Computed values

[r2SCAN+rVV10] Na2PtSe2(001) surface [#36]: surface energy γ = 0.32 J/m2
[DFT-r2SCAN] Zr3SiN [#63]: volume = 16.6 Å^3/atom
[DFT-HSE06] Ba2Mn2Sb2O [P63/mmc]: theoretical Eg (direct) = 1.61 eV
[Boltzmann equation in r2SCAN+rVV10] Sr3AlAs3 [#64]: proportion of κL due to wave-like phonon tunnelling at 300 K (Boltzmann equation, r2SCAN) = 11.78 %, ratio of κL in the most conductive direction to that in the least conductive at 300 K (Boltzmann transport, r²SCAN) = 1.26, κ_lat along the lowest-conductivity axis (T = 300 K, BTE, r²SCAN) = 1.66 W/mK, average phonon linewidth-to-frequency ratio at 300 K from the Boltzmann transport equation with r2SCAN = 1.38 %, average lattice thermal conductivity at 300 K (r2SCAN+rVV10) = 1.81 W/mK